Relaxed structures from a DFT study of these cases:
- MoCl5 adsorbed on a full inhibitor layer of trimethoxy(propyl)silane (bound by Si(nPr)(OMe)3 + H* → SiC5H13O2* + CH4O; 1.6 per nm²) on amorphous Ta2O5 with 4.7 OH per nm²
- the reaction O-H* + MoCl5 → O-MoCl4* + HCl at a full inhibitor layer of trimethoxy(propyl)silane (bound by Si(nPr)(OMe)3 + H* → SiC5H13O2* + CH4O; 1.6 per nm²) on amorphous Ta2O5 with 4.7 OH per nm²
- the reaction O-[C5H13O2Si]* + MoCl5 → O-MoCl4* + [C5H13O2Si]Cl at a full inhibitor layer of trimethoxy(propyl)silane (bound by Si(nPr)(OMe)3 + H* → SiC5H13O2* + CH4O; 1.6 per nm²) on amorphous Ta2O5 with 4.7 OH per nm²
- the reaction MoCl5 → MoCl4* + Cl* at a full inhibitor layer of trimethoxy(propyl)silane (bound by Si(nPr)(OMe)3 + H* → SiC5H13O2* + CH4O; 1.6 per nm²) on amorphous Ta2O5 with 4.7 OH per nm²
- MoCl5 adsorbed on a full inhibitor layer of trimethoxy(propyl)silane (bound by Si(nPr)(OMe)3 + H* → SiC5H13O2* + CH4O; 1.6 per nm²), less one molecule per cell, on amorphous Ta2O5 with 4.7 OH per nm²
- the reaction O-H* + MoCl5 → O-MoCl4* + HCl at a full inhibitor layer of trimethoxy(propyl)silane (bound by Si(nPr)(OMe)3 + H* → SiC5H13O2* + CH4O; 1.6 per nm²), less one molecule per cell, on amorphous Ta2O5 with 4.7 OH per nm²
- the reaction O-[C5H13O2Si]* + MoCl5 → O-MoCl4* + [C5H13O2Si]Cl at a full inhibitor layer of trimethoxy(propyl)silane (bound by Si(nPr)(OMe)3 + H* → SiC5H13O2* + CH4O; 1.6 per nm²), less one molecule per cell, on amorphous Ta2O5 with 4.7 OH per nm²
- the reaction MoCl5 → MoCl4* + Cl* at a full inhibitor layer of trimethoxy(propyl)silane (bound by Si(nPr)(OMe)3 + H* → SiC5H13O2* + CH4O; 1.6 per nm²), less one molecule per cell, on amorphous Ta2O5 with 4.7 OH per nm²

They can include metastable forms and reference structures, such as a clean host or a free molecule. Learned potentials proposed many of the starting structures, and made any amorphous part.

A slab (C10Cl5H36MoO70Si2Ta24, net moment 1 μB), relaxed in r2SCAN+rVV10 with the first 49 atoms held:
148
Lattice="11.1278 0 0 -0.443 11.4116 0 0 0 30" pbc="T T F"
H 3.724 9.519 6
H 2.882 7.387 6.176
O 2.842 9.295 6.318
O 2.924 6.495 6.567
H 0.595 9.244 6.573
H 1.854 0.684 7.546
O 0.745 9.534 7.479
H 6.773 5.905 7.679
O 9.882 7.999 7.74
O 7.698 6.181 7.752
O 4.599 10.291 7.785
O 2.536 0.328 8.125
O 4.84 5.154 8.054
Ta 2.679 9.712 8.248
Ta 3.183 6.081 8.387
O 7.596 0.341 8.471
O 9.711 10.951 8.577
H 5.228 4.593 8.747
O 1.61 5.16 8.701
O 10.525 2.332 8.774
O 10.202 5.142 8.752
Ta 9.133 6.652 8.841
O 3.209 7.957 8.753
Ta 5.841 0.005 9.033
O 1.934 2.64 8.963
Ta 10.502 9.309 9.037
O 4.866 1.625 9.154
Ta 9.224 1.087 9.33
Ta 0.371 3.85 9.551
O 7.918 2.576 9.663
O 1.227 9.525 9.707
Ta 3.028 1.444 9.814
O 8.508 8.423 9.819
O 3.427 10.754 9.916
O -0.254 7.551 10.129
O 3.652 5.793 10.381
O 8.093 5.995 10.474
O 5.946 4.169 10.618
O 5.814 10.594 10.649
Ta 7.89 4.029 10.814
O 9.86 3.814 10.904
O 9.649 0.663 11.041
O 5.704 8.032 10.97
O 10.435 9.963 11.014
O 1.763 1.004 11.234
O 3.557 2.826 11.165
O 1.224 3.877 11.188
Ta 7.494 7.897 11.373
O 2.809 8.551 11.393
Ta 4.312 4.605 11.54
Ta 0.827 8.411 11.55
Ta 4.37 9.524 11.6
Ta -0.199 11.394 12.217
O 7.987 3.424 12.548
O 1.271 6.775 12.46
O 7.683 9.388 12.486
O 3.8 11.22 12.506
O -0.078 2.019 12.596
Ta 1.915 2.731 12.716
O 10.227 8.087 12.704
O 1.003 9.97 12.714
O 5.306 5.617 12.849
O 2.897 4.625 12.922
Ta 9.966 3.566 13.02
O 9.803 5.41 13.085
O 7.686 6.836 13.061
O 4.79 8.974 13.337
O 1.648 0.87 13.75
O 3.55 2.334 13.689
O 9.726 11.059 13.683
O 0.716 3.951 13.779
Ta 3.52 0.425 14.073
Ta 1.759 5.806 14.088
Ta 9.678 7.066 14.093
O 7.305 0.121 14.202
Ta 8.18 10.2 14.178
Ta 6.432 5.945 14.277
O 2.909 7.252 14.543
O 9.273 3.259 14.813
O 6.508 4.162 14.905
O 0.149 6.599 14.943
O 8.714 8.518 14.978
O 2.933 10.114 14.974
Ta 4.055 8.597 15.158
O 5.497 7.071 15.314
O 4.915 0.78 15.42
O 8.304 5.892 15.459
O 2.418 4.858 15.618
O 5.848 9.623 15.677
H 1.171 1.927 16.047
Ta 6.604 0.33 16.067
Ta 7.958 3.73 16.068
O 8.123 10.845 16.16
H 8.343 6.42 16.308
H 6.192 9.147 16.446
O 7.386 2.036 16.501
H 0.088 3.216 16.474
H 0.883 8.905 16.711
C 0.976 2.677 16.825
Si 2.366 3.902 16.937
H 8.441 10.318 16.901
O 3.757 8.483 17.047
O 3.813 3.185 17.121
H 10.704 0.372 17.203
H 1.553 6.665 17.295
H 1.225 10.525 17.364
O 9.098 4.216 17.613
H 0.213 5.552 17.603
C 0.866 9.522 17.617
H 9.663 1.644 17.83
Cl 6.406 4.861 17.767
O 5.85 11.231 17.818
C 10.568 1.068 18.034
C 1.156 5.934 18.005
H -0.159 9.589 17.979
H 3.817 1.355 18.102
C 0.65 1.981 18.154
O 2.098 4.884 18.219
Cl 8.95 7.119 18.159
C 4.142 2.39 18.253
H 5.165 10.718 18.349
H 5.226 2.399 18.38
H 1.512 1.396 18.492
Si 3.249 8.676 18.588
O 1.647 8.936 18.646
H 10.392 0.496 18.948
H 0.473 2.732 18.93
H 0.956 6.428 18.95
H 3.578 6.356 19.078
O 4.002 10.085 19.07
H 3.687 2.783 19.169
Mo 8.525 4.92 19.212
C 3.703 7.267 19.674
H 4.775 7.328 19.89
Cl 7.988 2.844 20.056
H 4.656 0.254 20.354
C 3.768 10.671 20.356
Cl 10.364 5.049 20.52
H 2.695 10.752 20.544
Cl 7.121 6.011 20.647
H 1.838 7.268 20.786
H 2.773 4.965 20.931
C 2.904 7.118 20.98
H 4.235 10.071 21.139
C 3.114 5.747 21.613
H 3.193 7.901 21.688
H 4.172 5.571 21.822
H 2.561 5.65 22.549

A slab (C10Cl4H35MoO70Si2Ta24, net moment 1 μB), relaxed in r2SCAN+rVV10 with the first 49 atoms held:
146
Lattice="11.1278 0 0 -0.443 11.4116 0 0 0 30" pbc="T T F"
H 3.724 9.519 6
H 2.882 7.387 6.176
O 2.842 9.295 6.318
O 2.924 6.495 6.567
H 0.595 9.244 6.573
H 1.854 0.684 7.546
O 0.745 9.534 7.479
H 6.773 5.905 7.679
O 9.882 7.999 7.74
O 7.698 6.181 7.752
O 4.599 10.291 7.785
O 2.536 0.328 8.125
O 4.84 5.154 8.054
Ta 2.679 9.712 8.248
Ta 3.183 6.081 8.387
O 7.596 0.341 8.471
O 9.711 10.951 8.577
H 5.228 4.593 8.747
O 1.61 5.16 8.701
O 10.525 2.332 8.774
O 10.202 5.142 8.752
Ta 9.133 6.652 8.841
O 3.209 7.957 8.753
Ta 5.841 0.005 9.033
O 1.934 2.64 8.963
Ta 10.502 9.309 9.037
O 4.866 1.625 9.154
Ta 9.224 1.087 9.33
Ta 0.371 3.85 9.551
O 7.918 2.576 9.663
O 1.227 9.525 9.707
Ta 3.028 1.444 9.814
O 8.508 8.423 9.819
O 3.427 10.754 9.916
O -0.254 7.551 10.129
O 3.652 5.793 10.381
O 8.093 5.995 10.474
O 5.946 4.169 10.618
O 5.814 10.594 10.649
Ta 7.89 4.029 10.814
O 9.86 3.814 10.904
O 9.649 0.663 11.041
O 5.704 8.032 10.97
O 10.435 9.963 11.014
O 1.763 1.004 11.234
O 3.557 2.826 11.165
O 1.224 3.877 11.188
Ta 7.494 7.897 11.373
O 2.809 8.551 11.393
Ta 4.32 4.611 11.549
Ta 0.81 8.41 11.56
Ta 4.372 9.516 11.599
Ta -0.199 11.394 12.217
O 1.268 6.775 12.459
O 7.683 9.395 12.488
O 3.791 11.199 12.522
O -0.052 2.014 12.58
O 8.002 3.471 12.562
Ta 1.938 2.719 12.717
O 10.221 8.075 12.733
O 1.005 9.972 12.718
O 5.364 5.563 12.847
Ta 10.013 3.583 12.971
O 2.912 4.621 12.952
O 9.895 5.418 13.038
O 7.703 6.831 13.021
O 4.819 8.978 13.343
O 3.565 2.312 13.685
O 9.722 11.059 13.684
O 1.653 0.862 13.76
O 0.748 3.928 13.8
Ta 3.515 0.402 14.088
Ta 1.745 5.817 14.08
Ta 9.639 7.035 14.119
O 7.277 0.103 14.209
Ta 8.179 10.193 14.177
Ta 6.506 5.912 14.286
O 2.947 7.236 14.489
O 9.314 3.192 14.758
O 0.135 6.613 14.943
O 6.421 4.109 14.969
O 8.681 8.517 14.991
O 2.976 10.1 15.034
Ta 4.093 8.566 15.145
O 8.319 5.727 15.255
O 5.587 7.102 15.27
O 4.901 0.843 15.421
O 2.311 4.985 15.722
O 5.778 9.693 15.785
Ta 8.015 3.822 15.93
Ta 6.611 0.419 16.048
H 1.763 1.818 16.243
H 0.336 2.808 16.226
O 8.115 10.882 16.152
O 7.415 2.114 16.463
H 6.145 9.209 16.537
C 1.204 2.548 16.844
H 8.473 10.397 16.901
O 3.815 8.244 17.031
Si 2.205 4.094 17.07
H 0.1 0.039 17.212
H 9.94 1.219 17.402
H 1.548 6.925 17.379
O 3.726 3.75 17.55
H -0.062 6.217 17.513
O 9.332 4.112 17.598
H 3.789 1.68 17.749
H 1.522 9.785 17.681
Cl 6.607 4.977 17.83
O 5.851 11.394 17.845
C 10.825 0.802 17.886
C 0.911 6.297 18.009
C 0.725 1.894 18.145
C 4.149 2.589 18.239
H 5.239 2.567 18.236
O 1.483 5.018 18.217
H 5.598 10.543 18.283
H 2.733 10.9 18.346
C 2.008 10.119 18.603
H 1.577 1.485 18.695
Si 3.91 8.236 18.651
H 10.507 0.313 18.812
H 0.29 2.657 18.795
H 3.741 5.819 18.801
H 0.777 6.779 18.978
O 5.303 9.118 18.956
Mo 8.69 4.725 19.102
H 3.809 2.596 19.28
O 2.628 9.028 19.27
H 1.259 10.541 19.272
Cl 8.578 6.971 19.422
C 4.046 6.603 19.499
H 5.109 6.412 19.691
C 5.762 9.262 20.306
H 6.603 9.955 20.301
Cl 7.53 3.287 20.402
Cl 10.476 4.58 20.498
H 2.865 4.34 20.622
H 2.212 6.727 20.642
H 6.095 8.3 20.7
C 3.256 6.45 20.806
H 4.97 9.664 20.943
C 3.323 5.025 21.338
H 4.359 4.709 21.491
H 3.635 7.15 21.558
H 2.794 4.924 22.288

A slab (C10Cl5H36MoO70Si2Ta24, net moment 1 μB), relaxed in r2SCAN+rVV10 with the first 49 atoms held:
148
Lattice="11.1278 0 0 -0.443 11.4116 0 0 0 30" pbc="T T F"
H 3.724 9.519 6
H 2.882 7.387 6.176
O 2.842 9.295 6.318
O 2.924 6.495 6.567
H 0.595 9.244 6.573
H 1.854 0.684 7.546
O 0.745 9.534 7.479
H 6.773 5.905 7.679
O 9.882 7.999 7.74
O 7.698 6.181 7.752
O 4.599 10.291 7.785
O 2.536 0.328 8.125
O 4.84 5.154 8.054
Ta 2.679 9.712 8.248
Ta 3.183 6.081 8.387
O 7.596 0.341 8.471
O 9.711 10.951 8.577
H 5.228 4.593 8.747
O 1.61 5.16 8.701
O 10.525 2.332 8.774
O 10.202 5.142 8.752
Ta 9.133 6.652 8.841
O 3.209 7.957 8.753
Ta 5.841 0.005 9.033
O 1.934 2.64 8.963
Ta 10.502 9.309 9.037
O 4.866 1.625 9.154
Ta 9.224 1.087 9.33
Ta 0.371 3.85 9.551
O 7.918 2.576 9.663
O 1.227 9.525 9.707
Ta 3.028 1.444 9.814
O 8.508 8.423 9.819
O 3.427 10.754 9.916
O -0.254 7.551 10.129
O 3.652 5.793 10.381
O 8.093 5.995 10.474
O 5.946 4.169 10.618
O 5.814 10.594 10.649
Ta 7.89 4.029 10.814
O 9.86 3.814 10.904
O 9.649 0.663 11.041
O 5.704 8.032 10.97
O 10.435 9.963 11.014
O 1.763 1.004 11.234
O 3.557 2.826 11.165
O 1.224 3.877 11.188
Ta 7.494 7.897 11.373
O 2.809 8.551 11.393
Ta 4.323 4.614 11.566
Ta 0.786 8.41 11.592
Ta 4.347 9.538 11.555
Ta -0.212 11.403 12.219
O 7.756 9.404 12.433
O -0.043 2.022 12.536
O 7.998 3.504 12.576
O 1.327 6.846 12.604
O 3.782 11.117 12.571
Ta 1.952 2.708 12.713
O 10.22 8.089 12.739
O 1.004 9.985 12.708
Ta 10.047 3.586 12.946
O 9.958 5.437 12.933
O 5.357 5.508 12.914
O 2.92 4.615 13.003
O 7.66 6.819 13
O 4.841 8.857 13.334
O 3.597 2.276 13.649
O 9.71 11.126 13.682
O 1.638 0.89 13.759
O 0.759 3.916 13.786
Ta 3.491 0.396 14.142
Ta 9.64 6.961 14.078
Ta 1.743 5.776 14.18
Ta 8.248 10.094 14.166
O 6.652 11.042 14.252
Ta 6.484 5.916 14.363
O 9.389 3.169 14.703
O 3.02 7.072 14.76
O 2.966 9.979 14.863
O 0.103 6.584 14.961
O 8.622 8.414 14.95
Ta 4.157 8.55 15.028
O 8.339 5.65 15.116
O 4.999 0.774 15.316
O 6.289 4.28 15.318
O 5.651 7.165 15.38
Ta 8.05 3.734 15.882
O 1.943 4.887 15.902
Ta 6.615 0.267 16.093
O 8.092 10.79 16.136
O 7.428 1.974 16.189
O 5.368 9.626 16.243
Cl 0.179 9.723 16.415
H 0.869 1.935 16.494
H 10.568 2.873 16.598
H 8.711 10.663 16.863
Cl 2.77 0.613 16.959
H 7.722 8.289 17.046
C 0.373 2.67 17.123
H 5.601 9.184 17.096
Si 1.251 4.296 17.243
O 2.994 8.639 17.241
O 8.687 4.239 17.547
H -0.233 7.271 17.57
H 9.609 4.635 17.693
O -0.051 5.216 17.744
O 6.357 0.138 17.946
H 10.542 0.144 17.901
Mo 2.027 9.889 17.86
H 9.216 1.318 18.087
C 7.628 8.288 18.13
H 4.887 5.336 18.167
H 6.65 5.306 18.172
C 0.094 6.526 18.295
O 2.412 4.396 18.384
C 10.166 0.974 18.503
C 0.059 2.104 18.517
H 8.152 7.416 18.53
O 6.224 8.272 18.48
H 6.482 2.686 18.596
H 4.723 2.857 18.594
H 1.136 6.714 18.558
H 8.086 9.187 18.551
H 5.251 11.176 18.551
C 5.769 5.409 18.815
H 0.986 1.755 18.986
C 5.617 2.912 19.223
H 10.801 2.9 19.162
H 10.616 6.595 19.2
H 9.977 0.597 19.51
Si 5.804 7.082 19.562
Cl 0.602 9.322 19.571
Cl 3.379 10.781 19.579
C 2.203 4.262 19.784
C 5.758 4.284 19.86
H 5.55 2.123 19.975
H 2.562 3.287 20.122
H 1.148 4.362 20.053
H 2.764 5.046 20.291
Cl 3.953 7.563 20.301
H 6.68 4.331 20.445
H 4.942 4.451 20.569
O 6.879 7.095 20.782
H 7.296 9.129 21.009
C 7.118 8.23 21.608
H 8.002 8.024 22.209
H 6.266 8.41 22.268

A slab (C5Cl4H23MoO68SiTa24, net moment 1 μB), relaxed in r2SCAN+rVV10 with the first 49 atoms held:
126
Lattice="11.1278 0 0 -0.443 11.4116 0 0 0 30" pbc="T T F"
H 3.724 9.519 6
H 2.882 7.387 6.176
O 2.842 9.295 6.318
O 2.924 6.495 6.567
H 0.595 9.244 6.573
H 1.854 0.684 7.546
O 0.745 9.534 7.479
H 6.773 5.905 7.679
O 9.882 7.999 7.74
O 7.698 6.181 7.752
O 4.599 10.291 7.785
O 2.536 0.328 8.125
O 4.84 5.154 8.054
Ta 2.679 9.712 8.248
Ta 3.183 6.081 8.387
O 7.596 0.341 8.471
O 9.711 10.951 8.577
H 5.228 4.593 8.747
O 1.61 5.16 8.701
O 10.525 2.332 8.774
O 10.202 5.142 8.752
Ta 9.133 6.652 8.841
O 3.209 7.957 8.753
Ta 5.841 0.005 9.033
O 1.934 2.64 8.963
Ta 10.502 9.309 9.037
O 4.866 1.625 9.154
Ta 9.224 1.087 9.33
Ta 0.371 3.85 9.551
O 7.918 2.576 9.663
O 1.227 9.525 9.707
Ta 3.028 1.444 9.814
O 8.508 8.423 9.819
O 3.427 10.754 9.916
O -0.254 7.551 10.129
O 3.652 5.793 10.381
O 8.093 5.995 10.474
O 5.946 4.169 10.618
O 5.814 10.594 10.649
Ta 7.89 4.029 10.814
O 9.86 3.814 10.904
O 9.649 0.663 11.041
O 5.704 8.032 10.97
O 10.435 9.963 11.014
O 1.763 1.004 11.234
O 3.557 2.826 11.165
O 1.224 3.877 11.188
Ta 7.494 7.897 11.373
O 2.809 8.551 11.393
Ta 4.327 4.619 11.568
Ta 0.787 8.401 11.579
Ta 4.355 9.527 11.561
Ta -0.219 11.396 12.224
O -0.041 2.019 12.539
O 1.289 6.806 12.523
O 7.705 9.407 12.452
O 8.006 3.503 12.58
O 3.788 11.138 12.554
Ta 1.952 2.704 12.698
O 10.202 8.08 12.711
O 0.991 9.972 12.721
Ta 10.048 3.592 12.948
O 5.367 5.505 12.919
O 2.918 4.604 12.977
O 9.955 5.436 12.964
O 7.666 6.83 13.008
O 4.816 8.93 13.351
O 3.576 2.258 13.649
O 9.677 11.112 13.678
O 1.62 0.857 13.752
O 0.766 3.912 13.783
Ta 3.464 0.367 14.108
Ta 1.728 5.781 14.133
Ta 9.631 6.996 14.085
Ta 8.177 10.146 14.171
O 6.622 11.2 14.228
Ta 6.47 5.942 14.382
O 3.008 7.113 14.577
O 9.436 3.16 14.726
O 0.117 6.62 14.945
O 8.643 8.475 14.95
O 2.893 10.01 14.966
O 8.349 5.673 15.126
Ta 4.1 8.564 15.051
O 6.296 4.352 15.376
O 5.619 7.213 15.358
O 4.775 0.769 15.489
H 1.005 2.196 15.656
O 2.092 4.938 15.828
Ta 8.095 3.761 15.873
H -0.393 11.356 16.041
Ta 6.525 0.346 16.063
O 7.335 2.039 16.077
O 8.015 10.807 16.133
O 5.405 9.697 16.157
H 2.458 1.796 16.563
C 1.449 2.23 16.654
H 8.461 10.453 16.908
H 5.729 9.256 16.969
H 1.03 10.881 16.973
C 0.045 11.35 17.042
Si 1.691 4.009 17.098
O 3.342 8.174 17.114
O 8.826 4.07 17.536
H 0.575 6.584 17.513
C 0.6 1.357 17.584
H 10.728 1.793 17.683
H 9.827 4.152 17.66
O 0.231 4.536 17.714
H 10.573 10.714 17.698
O 6.484 0.229 17.932
O 2.867 4.262 18.189
C 0.21 5.875 18.256
H 10.308 6.121 18.511
H 1.025 1.334 18.592
H 5.847 10.96 18.592
Mo 3.289 8.601 18.778
H 0.83 5.925 19.149
Cl 5.672 8.696 19.087
Cl 3.303 10.872 19.127
H 3.187 2.449 19.163
Cl 1.026 8.755 19.24
C 3.013 3.507 19.385
H 3.874 3.898 19.924
H 2.128 3.597 20.024
Cl 3.369 6.858 20.246

A slab (C5Cl5H24MoO68SiTa24, net moment 1 μB), relaxed in r2SCAN+rVV10 with the first 49 atoms held:
128
Lattice="11.1278 0 0 -0.443 11.4116 0 0 0 30" pbc="T T F"
H 3.724 9.519 6
H 2.882 7.387 6.176
O 2.842 9.295 6.318
O 2.924 6.495 6.567
H 0.595 9.244 6.573
H 1.854 0.684 7.546
O 0.745 9.534 7.479
H 6.773 5.905 7.679
O 9.882 7.999 7.74
O 7.698 6.181 7.752
O 4.599 10.291 7.785
O 2.536 0.328 8.125
O 4.84 5.154 8.054
Ta 2.679 9.712 8.248
Ta 3.183 6.081 8.387
O 7.596 0.341 8.471
O 9.711 10.951 8.577
H 5.228 4.593 8.747
O 1.61 5.16 8.701
O 10.525 2.332 8.774
O 10.202 5.142 8.752
Ta 9.133 6.652 8.841
O 3.209 7.957 8.753
Ta 5.841 0.005 9.033
O 1.934 2.64 8.963
Ta 10.502 9.309 9.037
O 4.866 1.625 9.154
Ta 9.224 1.087 9.33
Ta 0.371 3.85 9.551
O 7.918 2.576 9.663
O 1.227 9.525 9.707
Ta 3.028 1.444 9.814
O 8.508 8.423 9.819
O 3.427 10.754 9.916
O -0.254 7.551 10.129
O 3.652 5.793 10.381
O 8.093 5.995 10.474
O 5.946 4.169 10.618
O 5.814 10.594 10.649
Ta 7.89 4.029 10.814
O 9.86 3.814 10.904
O 9.649 0.663 11.041
O 5.704 8.032 10.97
O 10.435 9.963 11.014
O 1.763 1.004 11.234
O 3.557 2.826 11.165
O 1.224 3.877 11.188
Ta 7.494 7.897 11.373
O 2.809 8.551 11.393
Ta 4.325 4.61 11.56
Ta 0.807 8.414 11.558
Ta 4.373 9.519 11.612
Ta -0.199 11.406 12.198
O -0.062 2.022 12.544
O 1.257 6.789 12.478
O 7.695 9.418 12.468
O 3.743 11.213 12.494
O 7.994 3.503 12.58
Ta 1.937 2.717 12.712
O 10.193 8.091 12.692
O 1.008 9.986 12.709
O 5.378 5.465 12.929
Ta 10.025 3.586 12.963
O 2.911 4.608 12.968
O 9.955 5.428 12.973
O 7.677 6.83 13
O 4.831 9.041 13.36
O 3.542 2.284 13.679
O 9.755 11.076 13.706
O 1.598 0.874 13.751
O 0.754 3.915 13.799
Ta 3.436 0.357 14.064
Ta 1.728 5.8 14.082
Ta 9.645 7.01 14.07
Ta 8.24 10.156 14.146
O 7.25 0.041 14.152
Ta 6.485 5.952 14.364
O 3.049 7.116 14.428
O 9.373 3.156 14.737
O 0.135 6.671 14.917
O 8.681 8.496 14.955
O 2.907 10.058 14.963
O 8.356 5.68 15.12
Ta 4.036 8.534 15.159
O 5.683 7.296 15.266
O 4.856 0.805 15.38
O 6.298 4.381 15.429
O 2.064 5.031 15.828
Ta 6.571 0.366 15.899
Ta 8.082 3.797 15.927
H 0.283 2.542 16.136
O 5.474 9.825 16.08
O 8.026 10.77 16.123
H 0.344 11.405 16.228
H 2.644 1.745 16.261
O 7.325 2.07 16.295
H 5.969 9.299 16.745
O 3.527 8.11 16.939
H 8.251 10.185 16.859
C 1.392 0.179 17.121
C 1.963 1.594 17.11
C 0.866 2.66 17.056
Si 1.463 4.409 17.206
H 1.733 10.833 17.165
H 4.298 3.89 17.407
H 0.916 7.153 17.416
O 8.825 4.252 17.555
H 9.754 4.625 17.692
O 0.108 5.246 17.687
H 4.249 5.635 17.716
H 3.673 8.524 17.797
H 0.167 2.489 17.885
H 10.335 7.081 17.897
H 0.745 0.048 17.991
O 6.509 0.237 18
H 2.586 1.742 17.998
C 0.191 6.636 18.046
C 3.98 4.657 18.121
H 6.583 1.152 18.311
O 2.578 4.591 18.376
Cl 6.998 8.617 18.41
H 4.495 4.5 19.068
H 0.485 6.725 19.093
Cl 8.616 11.16 19.509
Cl 4.192 9.95 19.569
Mo 6.426 10.515 19.759
Cl 6.397 1.08 20.844
Cl 6.684 9.347 21.665

A slab (C5Cl5H24MoO68SiTa24, net moment 1 μB), relaxed in r2SCAN+rVV10 with the first 49 atoms held:
128
Lattice="11.1278 0 0 -0.443 11.4116 0 0 0 30" pbc="T T F"
H 3.724 9.519 6
H 2.882 7.387 6.176
O 2.842 9.295 6.318
O 2.924 6.495 6.567
H 0.595 9.244 6.573
H 1.854 0.684 7.546
O 0.745 9.534 7.479
H 6.773 5.905 7.679
O 9.882 7.999 7.74
O 7.698 6.181 7.752
O 4.599 10.291 7.785
O 2.536 0.328 8.125
O 4.84 5.154 8.054
Ta 2.679 9.712 8.248
Ta 3.183 6.081 8.387
O 7.596 0.341 8.471
O 9.711 10.951 8.577
H 5.228 4.593 8.747
O 1.61 5.16 8.701
O 10.525 2.332 8.774
O 10.202 5.142 8.752
Ta 9.133 6.652 8.841
O 3.209 7.957 8.753
Ta 5.841 0.005 9.033
O 1.934 2.64 8.963
Ta 10.502 9.309 9.037
O 4.866 1.625 9.154
Ta 9.224 1.087 9.33
Ta 0.371 3.85 9.551
O 7.918 2.576 9.663
O 1.227 9.525 9.707
Ta 3.028 1.444 9.814
O 8.508 8.423 9.819
O 3.427 10.754 9.916
O -0.254 7.551 10.129
O 3.652 5.793 10.381
O 8.093 5.995 10.474
O 5.946 4.169 10.618
O 5.814 10.594 10.649
Ta 7.89 4.029 10.814
O 9.86 3.814 10.904
O 9.649 0.663 11.041
O 5.704 8.032 10.97
O 10.435 9.963 11.014
O 1.763 1.004 11.234
O 3.557 2.826 11.165
O 1.224 3.877 11.188
Ta 7.494 7.897 11.373
O 2.809 8.551 11.393
Ta 4.324 4.608 11.559
Ta 0.807 8.415 11.56
Ta 4.372 9.516 11.607
Ta -0.198 11.408 12.196
O -0.062 2.024 12.545
O 1.263 6.793 12.483
O 7.693 9.418 12.47
O 3.744 11.21 12.495
O 7.997 3.51 12.583
Ta 1.935 2.721 12.713
O 10.2 8.095 12.697
O 1.013 9.99 12.707
O 5.383 5.452 12.926
Ta 10.028 3.595 12.962
O 2.912 4.613 12.97
O 9.955 5.437 12.975
O 7.68 6.832 13.003
O 4.822 9.026 13.354
O 3.542 2.285 13.682
O 9.757 11.068 13.703
O 1.597 0.875 13.754
O 0.756 3.92 13.797
O 7.271 0.091 14.113
Ta 3.433 0.359 14.061
Ta 1.732 5.807 14.089
Ta 9.644 7.019 14.076
Ta 8.231 10.169 14.144
Ta 6.495 5.931 14.361
O 3.032 7.13 14.463
O 9.391 3.174 14.743
O 0.133 6.668 14.925
O 8.679 8.511 14.957
O 2.927 10.075 14.986
O 8.367 5.69 15.131
Ta 4.058 8.543 15.164
O 5.67 7.253 15.262
O 4.871 0.822 15.369
O 6.324 4.361 15.431
O 2.075 5.013 15.825
Ta 6.6 0.419 15.858
Ta 8.114 3.812 15.946
O 5.58 9.797 15.94
H 0.36 2.503 16.059
O 8.031 10.817 16.118
H 0.339 11.359 16.201
O 7.381 2.072 16.304
H 2.686 1.633 16.365
H 6.056 9.316 16.645
H 8.226 10.22 16.858
C 0.879 2.616 17.017
O 3.627 8.179 16.97
C 1.321 0.12 17.137
C 1.936 1.516 17.162
Si 1.496 4.359 17.196
H 1.632 10.747 17.241
H 4.352 3.722 17.454
H 4.277 5.493 17.542
H 0.987 7.099 17.462
O 8.856 4.272 17.571
H 9.794 4.617 17.717
O 0.158 5.197 17.717
H 0.116 2.468 17.793
O 6.135 0.153 17.913
H 10.399 7.041 17.923
H 3.836 8.476 17.864
H 4.754 11.313 17.947
H 0.605 0.013 17.956
H 2.494 1.658 18.094
C 4.029 4.568 18.069
C 0.25 6.586 18.081
O 2.632 4.509 18.352
Cl 7.226 8.95 18.493
H 4.562 4.539 19.02
Cl 8.765 0.566 19.078
H 0.529 6.668 19.132
Cl 4.305 9.848 19.736
Mo 6.439 10.879 19.743
Cl 6.067 1.323 20.78
Cl 7.087 9.905 21.647
